r2SCAN+rVV10 predicts that Ba3Ge2SiO9 (space group C2/c) has a net spin moment of 0.00 μB per atom.
r²SCAN gives WP (space group P63/mmc) a net spin moment of 0.00 μB per atom.
r2SCAN+rVV10 gives KTeF₅ (potassium pentafluorotellurate) (space group No. 8) a net spin moment of 0.00 μB per atom.
r²SCAN predicts that MoRe₂Tc₃ (space group No. 189) has a net spin moment of 0.00 μB per atom.
r²SCAN gives RbPd2Bi2 (space group I4/mmm) a net spin moment of 0.00 μB per atom.
r²SCAN predicts that CsSbP2S6 (space group P21) has a net spin moment of 0.00 μB per atom.
r²SCAN gives W2ReOs4SiB2 (space group P4/mbm) a net spin moment of 0.00 μB per atom.
r²SCAN predicts that Tl3TmU3O12 (space group R-3m) (remark: 4f moments left out) has a net spin moment of 0.00 μB per atom.
PBEsol gives Au₄GaSn₃Sb (space group No. 160) a net spin moment of 0.00 μB per atom.
rev-vdW-DF2 gives Sn₂SF₂ (space group No. 12) a net spin moment of 0.00 μB per atom.
r2SCAN+rVV10 predicts that CaMgSb (space group No. 139) has a net spin moment of 0.00 μB per atom.
r2SCAN+rVV10 predicts that LiAuSe (space group No. 67) has a net spin moment of 0.00 μB per atom.
r²SCAN gives Li2ThCd (space group Fm-3m) a net spin moment of 0.00 μB per atom.
r²SCAN predicts that Th₂(CN₂)N₂ (space group No. 164) has a net spin moment of 0.00 μB per atom.
r²SCAN predicts that K₂TeI₂Cl₄ (space group No. 87) has a net spin moment of 0.00 μB per atom.
HSE06 predicts that Cs₂RbCl₃F₁₂ (space group No. 12) has a net spin moment of 0.00 μB per atom.
r²SCAN predicts that TiMo (space group Imma) has a net spin moment of 0.00 μB per atom.
r²SCAN predicts that PtCdSn (space group P4/nmm) has a net spin moment of 0.00 μB per atom.
r²SCAN predicts that Zr(SeO₃)₂ (zirconium selenite) (space group No. 147) has a net spin moment of 0.00 μB per atom.
r²SCAN gives SrNiIn₄ (space group No. 63) a net spin moment of 0.00 μB per atom.
r2SCAN+rVV10 predicts that CsInO (space group No. 12) has a net spin moment of 0.00 μB per atom.
r²SCAN predicts that Ti₃SnC₂ (space group No. 164) has a net spin moment of 0.00 μB per atom.
r2SCAN+rVV10 predicts that LiAuS₂ (space group No. 131) has a net spin moment of 0.00 μB per atom.
r²SCAN predicts that Be₅Al₃B₄ (space group No. 121) has a net spin moment of 0.00 μB per atom.